DFT results

Pt(111)/a-HfO2/Pt(111), O atom (bonded to 3 Hf at 2.09 to 2.19 Å and 1 Pt at 2.14 Å; 1.9 Å into the amorphous HfO2 from the electrode's outer plane) in a stack by DFT (r2SCAN) (remark: one small model of the interface; the stack has a lower, rebuilt form) → Bader charge on O in the ground state -1.23 e, electron gain on the core-hole atom in bands within about 1 eV of the Fermi level -0.02
monoclinic hafnia (space group #14), (H(i) + N(i)) complex, charge state +2 by DFT (r2SCAN) → Bader charge of one O atom 1.6 Å from the defect center -0.89 e, Bader charge of one O atom 1.7 Å from the defect center -0.89 e, average Bader charge of 2 O atoms 2.2 Å from the defect center -1.29 e, Bader charge of one Hf atom 2.4 Å from the defect center 2.61 e, Bader charge of one Hf atom 2.5 Å from the defect center 2.66 e, Bader charge of one O atom 2.5 Å from the defect center -1.36 e
α-cristobalite SiO2(101) with 4.9 Q³ silanols/nm², O atom (in Cl3H2HfO3Sn; bonded to H and Sn; accepting an H bond from O) of the adsorbed product of the step Sn-O-H* + HfCl4 → Sn-O-HfCl3* + HCl (earlier: SnCl4 binds at O-H and loses Cl as HCl, then H2O replaces the grafted group's Cl with OH, releasing HCl (three times)), θ = 0.61 nm⁻² by r²SCAN on r²SCAN+rVV10 geometries (remark: the product may have lower forms) → Bader charge on O in the ground state -1.27 e, final-state partial charge on O from Bader analysis, including the charge of the core hole -0.91 e, number of electrons gained by the adsorbate on core-hole formation from Bader analysis, which overestimates the charge transfer 0.17
amorphous HfO2 between TiN(001) electrodes with 5.2 more O per nm², O atom (bonded to 1 Si at 1.66 Å and 2 Hf at 2.09 to 2.17 Å; bonded to the added Si; 3.9 Å into the amorphous HfO2 from the electrode's outer plane) at Si on Hf's site (3.1 Å into the amorphous HfO2 from the electrode's outer plane) in a stack by DFT (r2SCAN) (remark: one small model of the interface; the stack has a lower, rebuilt form) → Bader charge on O in the ground state -1.50 e, electron gain on the core-hole atom in bands within about 1 eV of the Fermi level 0.00
monoclinic zirconium dioxide (space group #14), (Ge(Zr) + V(O)) complex, 0 charge state, on the oxygen site with 3 zirconium neighbors between 2.05 and 2.16 Å by DFT (r2SCAN) → average Bader charge of 2 O atoms 3.0 Å from the defect center -1.32 e, average Bader charge of 2 O atoms 3.1 Å from the defect center -1.39 e, Bader charge of one Zr atom 3.1 Å from the defect center 2.63 e, Bader charge of one O atom 3.3 Å from the defect center -1.31 e, Bader charge of one O atom 3.4 Å from the defect center -1.32 e, Bader charge of one Zr atom 3.9 Å from the defect center 2.67 e
bare hexagonal La2O3(0001), surface O atom (bonded to 3 La, and to Hf of the adsorbate; 0.5 Å above the adsorbate-free surface's top heavy atom) beside the adsorbed product of the step HfCl4 → HfCl3* + Cl*, coverage 0.83 per nm² by r²SCAN on r²SCAN+rVV10 geometries (remark: the product may have lower forms; a little less sure, as it converged slowly) → final-state partial charge on O from Bader analysis, including the charge of the core hole -0.82 e
IGZO (space group #10), point defect Si(Ga), row-ordered Ga/Zn, charge state +1 by DFT (r2SCAN) → Bader charge of one O atom 1.6 Å from the defect center -1.51 e, average Bader charge of 3 O atoms 1.7 Å from the defect center -1.49 e, Bader charge of one O atom 2.6 Å from the defect center -1.29 e, average Bader charge of 2 Ga atoms 3.3 Å from the defect center 1.93 e, average Bader charge of 4 Zn atoms 3.3 Å from the defect center 1.34 e, average Bader charge of 3 In atoms 3.5 Å from the defect center 1.95 e
(111)-oriented TiN with O on every N site of the next growth layer and H attached to one of every three such O atoms, O atom (bonded to H, and to Ti of the surface) of intact adsorbed OH, θ = 1.08 nm⁻² by r²SCAN on r²SCAN+rVV10 geometries (remark: an idealized termination; at best metastable, as a reacted form is lower; a bond of the surface opens) → Bader charge on O in the ground state -1.22 e, final-state partial charge on O from Bader analysis, including the charge of the core hole -0.82 e, number of electrons gained by the adsorbate on core-hole formation from Bader analysis, which overestimates the charge transfer 0.58
HZO (space group #7), (C(O) + Mg(Hf)) complex, polar orthorhombic, layer-by-layer Hf/Zr ordering on (001), defect charge +2, O site (nearest neighbors: 2 Hf at 2.04–2.13 Å, 1 Zr at 2.17 Å) by DFT (r2SCAN) → Bader charge of one O atom 3.1 Å from the defect center -1.31 e, average Bader charge of 4 O atoms 3.2 Å from the defect center -1.35 e, Bader charge of one O atom 3.4 Å from the defect center -1.32 e, Bader charge of one O atom 3.5 Å from the defect center -1.34 e, Bader charge of one O atom 3.6 Å from the defect center -1.33 e, Bader charge of one Zr atom 3.7 Å from the defect center 2.67 e
bare MgO(100), O atom (in C5H7O2; bonded to C, and to Mg of the surface; accepting an H bond from O; one of 2 alike) of reacted acetylacetone (enol) (split into C5H7O2 (on Mg) and H (on O)), coverage 0.71 per nm² by r²SCAN on r²SCAN+rVV10 geometries (remark: other products may be lower) → Bader charge on O in the ground state -1.29 e, final-state partial charge on O from Bader analysis, including the charge of the core hole -0.76 e, number of electrons gained by the adsorbate on core-hole formation from Bader analysis, which overestimates the charge transfer 0.10
sinoite (disilicon dinitride oxide), (O(N) + O(N)) complex, charge state -2 by DFT (r2SCAN) (remark: the vacancy's electrons may be shared out unevenly) → Bader charge of one O atom 0.7 Å from the defect center -1.60 e, Bader charge of one Si atom 1.3 Å from the defect center 1.96 e, Bader charge of one Si atom 1.6 Å from the defect center 3.18 e, Bader charge of one O atom 1.9 Å from the defect center -1.62 e, Bader charge of one N atom 2.3 Å from the defect center -2.28 e, Bader charge of one O atom 2.3 Å from the defect center -1.64 e
hydroxylated (111) surface of bixbyite-type In2O3 with a bridging OH coverage of 3.4 nm⁻², surface O atom (bonded to H and In, and to Hf of the adsorbate; 0.8 Å above the adsorbate-free surface's top heavy atom) beside the adsorbed product of the step O-H* + Hf(NMe2)4 → O-Hf(NMe2)3* + HNMe2, θ = 0.56 nm⁻² by r²SCAN on r²SCAN+rVV10 geometries (remark: the product may have lower forms) → Bader charge on O in the ground state -1.30 e, final-state partial charge on O from Bader analysis, including the charge of the core hole -0.82 e
Al2O3 (amorphous, 7.2 surface OH per nm²), surface O atom (bonded to 2 Al; accepting an H bond from O; 2.5 Å below the surface's top heavy atom) by r²SCAN on r²SCAN+rVV10 geometries (remark: one small patch, and a learned potential made the glass; the surface is metastable, as it has a lower form) → Bader charge on O in the ground state -1.59 e, final-state partial charge on O from Bader analysis, including the charge of the core hole -0.88 e
bare Ru(0001) surface, O atom (bonded to H and C) of intact adsorbed HCOOH, θ = 0.99 nm⁻² by r²SCAN on r²SCAN+rVV10 geometries (remark: at best metastable, as a reacted form is lower) → Bader charge on O in the ground state -1.21 e, final-state partial charge on O from Bader analysis, including the charge of the core hole -0.79 e, number of electrons gained by the adsorbate on core-hole formation from Bader analysis, which overestimates the charge transfer 0.69
fluorinated anatase TiO2(101), with 5.2 terminal F and 5.2 bridging F per nm², surface O atom (bonded to 3 Ti; 2.5 Å below the surface's top heavy atom; one of 6 alike) by r²SCAN on r²SCAN+rVV10 geometries → Bader charge on O in the ground state -1.16 e, final-state partial charge on O from Bader analysis, including the charge of the core hole -0.75 e
β-gallium(III) oxide, (Ge(Ga) + O(i)) complex, charge +1, on the Ga site with 6 O at 1.94 to 2.08 Å and the O site with 3 Ga at 1.84 to 1.94 Å, atom: O with 1 O at 1.43 Å and 1 Ge at 1.85 Å, part of the defect by DFT (r2SCAN) → ground-state Bader charge of O -0.67 e
fluorinated wurtzite ZnO(10-10), with 11.9 F per nm², O atom (in ClMoO2; bonded to Mo) of reacted MoO2Cl2 (split into ClMoO2 (on F, O and Zn) and Cl (on Zn)), θ = 0.75 nm⁻² by r²SCAN on r²SCAN+rVV10 geometries (remark: the surface is metastable, as it has a lower form; other products may be lower; less sure, as electrons probably drifted into a level that the hole pulls down) → final-state partial charge on O from Bader analysis, including the charge of the core hole -0.47 e, number of electrons gained by the adsorbate on core-hole formation from Bader analysis, which overestimates the charge transfer 0.38
GaN(0001) with its top Ga layer fully capped by OH and H2O in a 3:1 ratio, surface O atom (bonded to H and Ga, and to Hf of the adsorbate; donating an H bond to O; level with the adsorbate-free surface's top heavy atom; one of 3 alike) beside the adsorbed product of the step O-H* + HfCl4 → O-HfCl3* + HCl, θ = 0.95 nm⁻² by r²SCAN on r²SCAN+rVV10 geometries (remark: the slab has an unscreened polarization field; the surface is metastable, as it has a lower form; the product may have lower forms) → Bader charge on O in the ground state -1.33 e, final-state partial charge on O from Bader analysis, including the charge of the core hole -1.01 e, initial-state O 1s CLS range over like atoms (max − min) 0.41 eV
H-terminated Si(100)-(2×1) (one H per dimer atom), O atom (in CH3O2; bonded to C, and to Si of the surface) of reacted HCOOH (turned into CH3O2 (with H from the slab, on Si)), θ = 0.85 nm⁻² by r²SCAN on r²SCAN+rVV10 geometries (remark: other products may be lower) → Bader charge on O in the ground state -1.40 e, final-state partial charge on O from Bader analysis, including the charge of the core hole -0.81 e, number of electrons gained by the adsorbate on core-hole formation from Bader analysis, which overestimates the charge transfer 0.22
hafnon (hafnium silicate), point defect Zn(Hf), charge state -2 by DFT (r2SCAN) → average Bader charge of 4 O atoms 2.1 Å from the defect center -1.49 e, average Bader charge of 4 O atoms 2.4 Å from the defect center -1.49 e, average Bader charge of 2 Si atoms 3.0 Å from the defect center 3.22 e, average Bader charge of 4 Hf atoms 3.5 Å from the defect center 2.73 e, Bader charge of one Si atom 3.6 Å from the defect center 3.20 e
gaseous tris(acetylacetonato)gallium (Ga(acac)3), O atom (bonded to C and Ga; one of 6 alike), isolated molecule by r²SCAN on r²SCAN+rVV10 geometries → Bader charge on O in the ground state -1.21 e, final-state partial charge on O from Bader analysis, including the charge of the core hole -0.72 e
bare Co(0001) surface, O atom (in C8H10O2Ru; bonded to C, and to Co of the surface; one of 2 alike) of the adsorbed product of the step Ru(dmbd)(CO)3 → Ru(dmbd)(CO)2* + CO* (dmbd = 2,3-dimethylbutadiene), θ = 1.19 nm⁻² by r²SCAN on r²SCAN+rVV10 geometries (remark: the product may have lower forms) → Bader charge on O in the ground state -1.16 e, final-state partial charge on O from Bader analysis, including the charge of the core hole -0.77 e, number of electrons gained by the adsorbate on core-hole formation from Bader analysis, which overestimates the charge transfer 0.88
Ir(111) surface with a 1/4 ML (2×2) oxygen overlayer in fcc hollow sites, O atom (in C5MoO5; bonded to C and Mo; one of 2 alike) of reacted Mo(CO)6 (split into C5MoO5 (on Ir and O) and CO (on Ir)), θ = 0.98 nm⁻² by r²SCAN on r²SCAN+rVV10 geometries (remark: other products may be lower) → Bader charge on O in the ground state -1.15 e, final-state partial charge on O from Bader analysis, including the charge of the core hole -0.73 e, number of electrons gained by the adsorbate on core-hole formation from Bader analysis, which overestimates the charge transfer 0.95, initial-state O 1s CLS range over like atoms (max − min) 0.26 eV
silver (space group #225), O at a vacancy trap site, oxygen with 4 Ag in its first coordination shell by DFT (r2SCAN) → O Bader charge -0.96 e, V_Bader(O) 12.9 Å3